DFT results

Pca2₁ HfO2 with Al on 6.25% and Nb on 6.25% of the cation sites, stress-free, one Hf28Al2Nb2O64 SQS, homogeneous ferroelectric reversal along the tetragonal-mediated path | DFT (LDA) (remark: not checked against measurements; the tetragonal structure is distorted) | switching barrier: 55.7 meV per formula unit | energy of the reversed state relative to the start, with the dopants left in place: 3.3 meV per formula unit | spontaneous polarization (half the charge switched along c): 53.3 μC/cm²
wurtzite GaN alloyed with Lu at 25% of the cation sites, zero stress, one Ga36Lu12N48 SQS supercell, coherent switching path through the planar layered-hexagonal structure | HSE06 on r²SCAN+rVV10 geometries (remark: not checked against measurements) | switching barrier: 306.0 meV per formula unit
wurtzite AlN alloyed with La at 8.33% of the cation sites, (0001) film, in-plane biaxial strain +3%, a single quasi-random Al44La4N48 configuration, best (lowest) unconstrained path found for reversing P in 48 f.u. | DFT (LDA) (remark: not checked against measurements) | switching barrier: 57.9 meV per formula unit
wurtzite AlN with Si on 18.8% of the cation sites and compensating vacancies on 6.25% of the cation sites, stress-free, one quasi-random Al36Si9N48 cell, lowest unconstrained path found for polarization reversal in 48 formula units | DFT (LDA) (remark: not checked against measurements) | switching barrier: 76.8 meV per formula unit
wurtzite Al0.75Sc0.25N alloyed with La at 8.33% of the cation sites, (0001) film, in-plane biaxial strain -2%, a single quasi-random Al32Sc12La4N48 configuration, best (lowest) unconstrained path found for reversing P in 48 f.u. | DFT-r2SCAN (remark: not checked against measurements) | switching barrier: 59.8 meV per formula unit
polar orthorhombic (Pca21) ZrO2 with Lu on 12.5% of the cation sites and compensating vacancies on 3.12% of the O sites, stress-free, one quasi-random Zr28Lu4O62 cell, lowest unconstrained path found for polarization reversal in 32 formula units | DFT-r2SCAN (remark: not checked against measurements) | switching barrier: 6.5 meV per formula unit
Pca2₁ ZrO2 with Ga on 6.25% and Ta on 6.25% of the cation sites, zero external stress, single Zr28Ga2Ta2O64 SQS cell, lowest-lying free (unconstrained) switching path found, 32-f.u. cell | r²SCAN+rVV10 (remark: not checked against measurements) | switching barrier: 17.5 meV per formula unit
polar orthorhombic (Pca21) HfO2 with Ce on 6.25% of the cation sites, (001) film at -2% biaxial strain, one quasi-random Hf30Ce2O64 cell, lowest unconstrained path found for polarization reversal in 32 formula units | r²SCAN+rVV10 (remark: not checked against measurements; the path passes a structure below both polar states) | switching barrier: 36.5 meV per formula unit
Pca2₁ HfO2 with La on 12.5% and W on 6.25% of the cation sites, σ = 0, one Hf26La4W2O64 SQS supercell, coherent polarization reversal with polar/spacer layer exchange | HSE06 on r²SCAN+rVV10 geometries (remark: not checked against measurements; may be too low, as this method's own top may lie elsewhere; another path to the same state is lower) | switching barrier: 24.1 meV per formula unit
Pca2_1 ZrO2:Si with 3.12% Si on the cation sublattice and 1.56% uncompensated O vacancies on the O sublattice, zero external stress, single Zr31SiO63 SQS cell, lowest-lying free (unconstrained) switching path found, 32-f.u. cell | DFT (LDA) (remark: not checked against measurements; may be too low; the saddle is unconfirmed; a path that begins at a vacancy wasn't tried) | switching barrier: 59.7 meV per formula unit
wurtzite Al0.67Sc0.33N alloyed with La at 4.17% of the cation sites, zero external stress, single Al30Sc16La2N48 SQS cell, lowest-lying free (unconstrained) switching path found, 48-f.u. cell | DFT-r2SCAN (remark: not checked against measurements) | switching barrier: 60.1 meV per formula unit
Pca2_1 Hf0.5Zr0.5O2:Sn with 6.25% Sn on the cation sublattice and 1.56% uncompensated O vacancies on the O sublattice, zero external stress, single Hf15Zr15Sn2O63 SQS cell, lowest-lying free (unconstrained) switching path found, 32-f.u. cell | HSE06 on r²SCAN+rVV10 geometries (remark: not checked against measurements; may be too low; the saddle is unconfirmed; a path that begins at a vacancy wasn't tried) | switching barrier: 21.0 meV per formula unit
wurtzite GaN alloyed with Sr and Ti at 12.5% and 12.5% of the cation sites, respectively, zero stress, one Ga36Sr6Ti6N48 SQS supercell, coherent switching path through the planar layered-hexagonal structure | HSE06 on r²SCAN+rVV10 geometries (remark: not checked against measurements) | switching barrier: 359.0 meV per formula unit
ferroelectric orthorhombic (Pca2_1) HfO2 with 3.12% uncompensated oxygen vacancies (per O site), zero stress, Hf32O62 supercell, homogeneous switching with the polar and spacer layers exchanging roles | HSE06 on r²SCAN+rVV10 geometries (remark: not checked against measurements; may be too low, as this method's own top may lie elsewhere; another path to the same state is lower) | switching barrier: 67.9 meV per formula unit
wurtzite ZnO with Mg on 75% of the cation sites, stress-free, one quasi-random Mg36Zn12O48 cell, uniform polarization reversal through the layered hexagonal structure | DFT (LDA) (remark: not checked against measurements) | switching barrier: 9.4 meV per formula unit | energy of the reversed state relative to the start, with the dopants left in place: -0.2 meV per formula unit
HfO2 (polar orthorhombic Pca2₁) doped with Al on 6.25% of the cation sublattice and charge-balanced by vacancies on 1.56% of O sites, (001) film, in-plane biaxial strain -3%, a single quasi-random Hf30Al2O63 configuration, best (lowest) unconstrained path found for reversing P in 32 f.u. | HSE06 on r²SCAN+rVV10 geometries (remark: not checked against measurements; the path passes a structure below both polar states) | switching barrier: 36.7 meV per formula unit
wurtzite GaN carrying Be on the cation sublattice at 8.33% site occupancy and O on the anion sublattice at 8.33% site occupancy, zero external stress, single Ga44Be4N44O4 SQS cell, lowest-lying free (unconstrained) switching path found, 48-f.u. cell | DFT (LDA) (remark: not checked against measurements) | switching barrier: 114.4 meV per formula unit
HfO2 (polar orthorhombic Pca2₁) doped with Yb on 12.5% of the cation sublattice and charge-balanced by vacancies on 3.12% of O sites, no applied stress, one quasirandom Hf28Yb4O62 supercell, single-domain homogeneous reversal, Pbcm-mediated, O crossing from one side of the cation planes to the other | HSE06 on r²SCAN+rVV10 geometries (remark: not checked against measurements) | switching barrier: 204.9 meV per formula unit
polar Pca2₁ phase of HfO2 with 6.25 cat.% Ti, (111) film, in-plane biaxial strain +1%, a single quasi-random Hf30Ti2O64 configuration, best (lowest) unconstrained path found for reversing P in 32 f.u. | HSE06 on r²SCAN+rVV10 geometries (remark: not checked against measurements) | switching barrier: 20.2 meV per formula unit
polar orthorhombic (Pca21) ZrO2 with Y on 12.5% of the cation sites and F on 6.25% of the anion sites, stress-free, one quasi-random Zr28Y4O60F4 cell, lowest unconstrained path found for polarization reversal in 32 formula units | r²SCAN+rVV10 (remark: not checked against measurements) | switching barrier: 42.2 meV per formula unit
wurtzite GaN alloyed with In at 33.3% of the cation sites, (0001) layer under equibiaxial strain of -3%, one Ga32In16N48 special quasi-random cell, domain-wall-free polarity inversion through the h-BN-like layered structure | DFT-PBEsol (remark: not checked against measurements) | switching barrier: 594.3 meV per formula unit | energy of the reversed state relative to the start, with the dopants left in place: 0.1 meV per formula unit | spontaneous polarization (half the charge switched along c): 137.0 μC/cm²
polar orthorhombic (Pca21) Hf0.5Zr0.5O2 with Gd on 6.25% of the cation sites and compensating vacancies on 1.56% of the O sites, (111) film at -1% biaxial strain, one quasi-random Hf15Zr15Gd2O63 cell, lowest unconstrained path found for polarization reversal in 32 formula units | DFT (LDA) (remark: not checked against measurements) | switching barrier: 35.8 meV per formula unit
Pca2_1 Hf0.5Zr0.5O2:Si with 6.25% Si on the cation sublattice and 3.12% uncompensated O vacancies on the O sublattice, stress-free, one Hf15Zr15Si2O62 SQS, homogeneous ferroelectric reversal along the tetragonal-mediated path | DFT-PBEsol (remark: not checked against measurements; the polar phase is strongly distorted) | switching barrier: 53.2 meV per formula unit | energy of the reversed state relative to the start, with the dopants left in place: 53.1 meV per formula unit | spontaneous polarization (half the charge switched along c): 40.6 μC/cm²
polar orthorhombic (Pca21) ZrO2 with Ce on 12.5% of the cation sites, with the dopants filling adjacent cation planes in turn, normal to the polar phase's a axis, stress-free, Zr28Ce4O64 cell, uniform polarization reversal with the polar and spacer layers swapping roles | HSE06 on r²SCAN+rVV10 geometries (remark: not checked against measurements) | switching barrier: 24.3 meV per formula unit